{"compound": "wurtzite GaN", "system": "germanium–fluorine complex (Ge_Ga–F_i), charge +1, spin 1/2, about C1 symmetry", "method": "r2SCAN on HSE06 geometries", "remark": "this charge is never the stable one", "net spin on all the F atoms [electrons]": 0.07, "net spin on all the Ga atoms [electrons]": -0.01, "net spin on all the Ge atoms [electrons]": 0.00, "net spin on all the N atoms [electrons]": 0.94}
{"compound": "adsorbate-free RuO2(110)", "system": "ordered monolayer of the alcohol C12H26O (R-OH → RO* + H*, R = dodecyl, H* on a surface anion)", "method": "r2SCAN+rVV10 on rev-vdW-DF2 geometries", "remark": "not checked against measurements; r2SCAN+rVV10's magnetism here may be an artefact; a small difference, which magnifies errors; at one density or more, without spin, though the layer may be magnetic", "reaction energy per added molecule (on going from 2.55 to 3.40 per nm², negative if favourable) [eV]": -2.2}